We ran DFT-PBEsol on Si4 Ta1 Ti1 in F222 and found that its electronic DOS in a window of about ±0.4 eV centered on the Fermi energy is 0.282 states/eV per atom.